When Y4RhIn12 [Im-3m] is calculated with r2SCAN, the per-atom electron population of the occupied Y(4d) states is 2.2, the occupied Y 4d band center relative to the Fermi level is -2.17 eV, the per-atom electron population of the occupied Rh(4d) states is 8.5, the occupied Rh 4d band center relative to the Fermi level is -2.44 eV, the per-atom electron population of the occupied In(5s) states is 1.1 and the occupied In 5s band center relative to the Fermi level is -5.69 eV.

We ran r2SCAN on Pd3PtCu12 [P4/mmm, No. 123] and found that its per-atom electron population of the occupied Pd(4d) states is 9.5, its occupied Pd 4d band center relative to the Fermi level is -2.98 eV, its per-atom electron population of the occupied Pt(5d) states is 9.3, its occupied Pt 5d band center relative to the Fermi level is -3.18 eV, its per-atom electron population of the occupied Cu(3d) states is 9.8 and its occupied Cu 3d band center relative to the Fermi level is -2.51 eV.

We ran r2SCAN+rVV10 on C14H9Cu2N5S2 [P21, No. 4] and found that its per-atom electron population of the occupied Cu(3d) states is 9.7, its barycentre of the filled part of the Cu 3d band referenced to the valence band edge Ev is -1.39 eV, its per-atom electron population of the occupied C(2p) states is 2.5, its barycentre of the filled part of the C 2p band referenced to the valence band edge Ev is -6.10 eV, its per-atom electron population of the occupied N(2p) states is 3.5 and its barycentre of the filled part of the N 2p band referenced to the valence band edge Ev is -5.85 eV.

We ran r2SCAN+rVV10 on La5Ga4SnSb10 [P1] and found that its per-atom electron population of the occupied Ga(4p) states is 1.9, its per-atom electron population of the occupied Sn(5s) states is 1.4, its occupied Sn 5s band center relative to the Fermi level is -7.62 eV, its per-atom electron population of the occupied Sn(5p) states is 2.4, its per-atom electron population of the occupied Sb(5s) states is 1.6 and its occupied Sb 5s band center relative to the Fermi level is -9.13 eV.